CaMnCl6 (R-3) | HSE06 | volume 24.7 Å³ per atom
TaMo2 (Fd-3m), on the lattice of TaCr2 | HSE06 | computed band gap 0.00 eV
NaLiRu2Se6 (C2) | MACE-MPA-0 (machine-learned potential) | bulk modulus 34 GPa
HgS7Zn6 (No. 160) | PBEsol | mean electron mass 0.15 electron masses